* Tl$_3$SbS$_4$ (P$\bar{1}$): HSE06 + SOC thermopower S (undoped, best-conducting direction, 900 K) -338 uV/K, thermopower S at 900 K (undoped, direction of second-highest electrical conductivity) -740 uV/K, undoped Seebeck coefficient along the third-best conducting direction at 900 K -234 uV/K
* CuAl$_3$As$_2$Se$_2$ (P$\bar{4}$m2): r²SCAN + SOC (remark: The undoped crystal's own electrons and holes change the coefficient by 10 μV/K or more up to 10¹⁸ per cm³ at 900 K, and the second set's often at heavier doping and lower temperature too. Those values hang on the gap, and on giving electrons and holes the same relaxation time. r2SCAN usually makes a gap too narrow. HSE06 gives these bands a gap of 1.97 eV) 600 K thermoelectric power (TEP) without doping -655 uV/K
* YZnGe (P63/mmc): HSE06 + SOC 300 K thermoelectric power (TEP) without doping -8 uV/K
* SrVAsO6 (P-31c): r²SCAN + SOC (remark: The holes are so heavy that they may hop rather than move in bands, which the calculation assumes) thermopower S (undoped, a direction, 900 K) -888 uV/K
* CaAu2SnSe4 (I222): r²SCAN + SOC 600 K thermoelectric power (TEP) without doping -185 uV/K
* Sn$_2$O(CN$_2$) (Pccn): HSE06 + SOC thermopower S (undoped, a direction, 900 K) -158 uV/K, Seebeck tensor component S$_{bb}$ at 900 K without doping -136 uV/K
* In$_2$TeSe (P$\bar{6}$m2): HSE06 + SOC intrinsic Seebeck coefficient along the c axis at 900 K 30 uV/K
* alpha-AuSe: r²SCAN + SOC (remark: The undoped crystal's own electrons and holes change the coefficient by 10 μV/K or more up to 10²¹ per cm³ at 300 K, up to 10²¹ at 600 K and up to 10²¹ at 900 K, and the second set's often at heavier doping and lower temperature too. Those values, of which some even have their sign reversed, hang on the overlap, and on giving electrons and holes the same relaxation time. r2SCAN can close a real gap. HSE06 gives these bands no gap) 300 K thermoelectric power (TEP) without doping -4 uV/K
* Ba$_2$YInSe$_5$ (Cmc2$_1$): HSE06 + SOC thermopower S (undoped, a direction, 900 K) -939 uV/K, Seebeck tensor component S$_{bb}$ at 900 K without doping -68 uV/K, intrinsic Seebeck coefficient along the c axis at 900 K -843 uV/K
* Rb$_2$AgAsS$_4$ (P$\bar{1}$): r²SCAN + SOC thermopower S (undoped, best-conducting direction, 900 K) -863 uV/K, thermopower S at 900 K (undoped, direction of second-highest electrical conductivity) -462 uV/K, undoped Seebeck coefficient along the third-best conducting direction at 900 K -802 uV/K
* Bi$_4$Te$_5$S (Cm): r²SCAN + SOC (remark: The undoped crystal's own electrons and holes change the coefficient by 10 μV/K or more up to 10¹⁹ per cm³ at 300 K, up to 10²⁰ at 600 K and up to 10²⁰ at 900 K, and the second set's often at heavier doping and lower temperature too. Those values hang on the gap, and on giving electrons and holes the same relaxation time. r2SCAN usually makes a gap too narrow. HSE06 gives these bands a gap of 0.04 eV) 600 K thermoelectric power (TEP) without doping -3 uV/K, 900 K thermoelectric power (TEP) without doping 0 uV/K
* In$_2$Sn$_3$S$_7$ (P2$_1$/m): r²SCAN + SOC (remark: The undoped crystal's own electrons and holes change the coefficient by 10 μV/K or more up to 10¹⁸ per cm³ at 600 K and up to 10¹⁹ at 900 K, and the second set's often at heavier doping and lower temperature too. Those values hang on the gap, and on giving electrons and holes the same relaxation time. r2SCAN usually makes a gap too narrow. HSE06 gives these bands a gap of 1.02 eV) 300 K thermoelectric power (TEP) without doping -245 uV/K
* Bi$_2$Sb$_2$S$_3$ (R$\bar{3}$m): HSE06 + SOC intrinsic Seebeck coefficient along the c axis at 300 K 0 uV/K
* Bi$_4$As$_2$S$_3$ (P$\bar{3}$m1): r²SCAN + SOC (remark: The undoped crystal's own electrons and holes change the coefficient by 10 μV/K or more up to 10¹⁹ per cm³ at 300 K, up to 10²⁰ at 600 K and up to 10²⁰ at 900 K, and the second set's often at heavier doping and lower temperature too. Those values hang on the gap, and on giving electrons and holes the same relaxation time. r2SCAN usually makes a gap too narrow. HSE06 gives these bands a gap of 0.10 eV) 600 K thermoelectric power (TEP) without doping 45 uV/K, 900 K thermoelectric power (TEP) without doping 28 uV/K
* 6-MnP$_4$ (P$\bar{1}$): r²SCAN + SOC (remark: The undoped crystal's own electrons and holes change the coefficient by 10 μV/K or more up to 10¹⁸ per cm³ at 600 K and up to 10¹⁹ at 900 K, and the second set's often at heavier doping and lower temperature too. Those values hang on the gap, and on giving electrons and holes the same relaxation time. r2SCAN usually makes a gap too narrow) undoped Seebeck coefficient along the third-best conducting direction at 300 K -311 uV/K, undoped Seebeck coefficient along the third-best conducting direction at 600 K -363 uV/K
* SrAgScTe$_3$ (P2$_1$/m): HSE06 + SOC thermopower S (undoped, best-conducting direction, 600 K) 19 uV/K
* Ba$_2$RhTeO$_6$ (R$\bar{3}$m): HSE06 + SOC intrinsic Seebeck coefficient along the c axis at 900 K -179 uV/K
* W$_2$Se$_3$S (P$\bar{6}$m2): r²SCAN + SOC (remark: The undoped crystal's own electrons and holes change the coefficient by 10 μV/K or more up to 10¹⁸ per cm³ at 600 K and up to 10¹⁹ at 900 K, and the second set's often at heavier doping and lower temperature too. Those values, of which some even have their sign reversed, hang on the gap, and on giving electrons and holes the same relaxation time. r2SCAN usually makes a gap too narrow. HSE06 gives these bands a gap of 0.77 eV) intrinsic Seebeck coefficient along the c axis at 300 K 1096 uV/K, intrinsic Seebeck coefficient along the c axis at 600 K 698 uV/K, intrinsic Seebeck coefficient along the c axis at 900 K 552 uV/K
* BiCuPtS3 (P212121): r²SCAN + SOC (remark: The undoped crystal's own electrons and holes change the coefficient by 10 μV/K or more up to 10¹⁹ per cm³ at 600 K and up to 10²⁰ at 900 K, and the second set's often at heavier doping and lower temperature too. Those values, of which some even have their sign reversed, hang on the gap, and on giving electrons and holes the same relaxation time. r2SCAN usually makes a gap too narrow) thermopower S (undoped, a direction, 600 K) -33 uV/K, thermopower S (undoped, a direction, 900 K) -3 uV/K, Seebeck tensor component S$_{bb}$ at 300 K without doping -34 uV/K, Seebeck tensor component S$_{bb}$ at 600 K without doping -1 uV/K, Seebeck tensor component S$_{bb}$ at 900 K without doping 8 uV/K
* Ba$_3$SrSn$_2$ (Ibam): r²SCAN + SOC (remark: The undoped crystal's own electrons and holes change the coefficient by 10 μV/K or more up to 10¹⁸ per cm³ at 300 K, up to 10¹⁹ at 600 K and up to 10²⁰ at 900 K, and the second set's often at heavier doping and lower temperature too. Those values hang on the gap, and on giving electrons and holes the same relaxation time. r2SCAN usually makes a gap too narrow) 900 K thermoelectric power (TEP) without doping 9 uV/K
* YAsTe (Pnma): HSE06 + SOC thermopower S (undoped, a direction, 300 K) 42 uV/K, thermopower S (undoped, a direction, 600 K) 61 uV/K, thermopower S (undoped, a direction, 900 K) 77 uV/K, intrinsic Seebeck coefficient along the c axis at 300 K 1 uV/K, intrinsic Seebeck coefficient along the c axis at 600 K -9 uV/K, intrinsic Seebeck coefficient along the c axis at 900 K -19 uV/K
* Ge2Sb2Se5 (P-3m1): r²SCAN + SOC (remark: The undoped crystal's own electrons and holes change the coefficient by 10 μV/K or more up to 10²⁰ per cm³ at 300 K, up to 10²⁰ at 600 K and up to 10²⁰ at 900 K, and the second set's often at heavier doping and lower temperature too. Those values, of which some even have their sign reversed, hang on the overlap, and on giving electrons and holes the same relaxation time. r2SCAN can close a real gap. HSE06 gives these bands no gap) thermopower S (undoped, a direction, 600 K) -4 uV/K
* Li$_3$CuO$_3$ (P4$_2$/mnm): r²SCAN + SOC (remark: The undoped crystal's own electrons and holes change the coefficient by 10 μV/K or more up to 10¹⁸ per cm³ at 900 K, and the second set's often at heavier doping and lower temperature too. Those values hang on the gap, and on giving electrons and holes the same relaxation time. r2SCAN usually makes a gap too narrow. HSE06 gives these bands a gap of 2.93 eV; The holes are so heavy that they may hop rather than move in bands, which the calculation assumes) intrinsic Seebeck coefficient along the c axis at 900 K -351 uV/K
* hexagonal Ge2Sb2Te5 (P-3m1): r²SCAN + SOC (remark: The undoped crystal's own electrons and holes change the coefficient by 10 μV/K or more up to 10¹⁸ per cm³ at 300 K, up to 10¹⁹ at 600 K and up to 10²⁰ at 900 K, and the second set's often at heavier doping and lower temperature too. Those values hang on the gap, and on giving electrons and holes the same relaxation time. r2SCAN usually makes a gap too narrow. HSE06 gives these bands a gap of 0.25 eV) thermopower S (undoped, a direction, 600 K) 71 uV/K, thermopower S (undoped, a direction, 900 K) 42 uV/K, intrinsic Seebeck coefficient along the c axis at 900 K 170 uV/K
* BaSr$_2$Te$_3$ (P$\bar{3}$m1): HSE06 + SOC 900 K thermoelectric power (TEP) without doping -319 uV/K
* MgSb$_4$Te$_7$ (P$\bar{3}$m1): r²SCAN + SOC (remark: The undoped crystal's own electrons and holes change the coefficient by 10 μV/K or more up to 10¹⁸ per cm³ at 300 K, up to 10¹⁹ at 600 K and up to 10²⁰ at 900 K, and the second set's often at heavier doping and lower temperature too. Those values, of which some even have their sign reversed, hang on the gap, and on giving electrons and holes the same relaxation time. r2SCAN can close a real gap. HSE06 gives these bands a gap of 0.12 eV) 600 K thermoelectric power (TEP) without doping -17 uV/K, 900 K thermoelectric power (TEP) without doping -7 uV/K
* Bi2Se3 (P21/m): HSE06 + SOC undoped Seebeck coefficient along the third-best conducting direction at 300 K -834 uV/K
* PdGeS (Pca21): r²SCAN + SOC (remark: The undoped crystal's own electrons and holes change the coefficient by 10 μV/K or more up to 10¹⁸ per cm³ at 300 K, up to 10¹⁹ at 600 K and up to 10²⁰ at 900 K, and the second set's often at heavier doping and lower temperature too. Those values, of which some even have their sign reversed, hang on the gap, and on giving electrons and holes the same relaxation time. r2SCAN usually makes a gap too narrow. HSE06 gives these bands a gap of 0.46 eV) Seebeck tensor component S$_{bb}$ at 300 K without doping -85 uV/K
* Sr3In4Pb (Cmcm): HSE06 + SOC 300 K thermoelectric power (TEP) without doping 3 uV/K, 600 K thermoelectric power (TEP) without doping 2 uV/K, 900 K thermoelectric power (TEP) without doping 3 uV/K
* CoAuS2 (P63/mmc): HSE06 + SOC thermopower S (undoped, a direction, 600 K) -122 uV/K
* alpha-LaS$_2$ (P2$_1$/c): HSE06 + SOC 600 K thermoelectric power (TEP) without doping -154 uV/K
* TiGeO$_4$ (Cmmm): r²SCAN + SOC Seebeck tensor component S$_{bb}$ at 900 K without doping 101 uV/K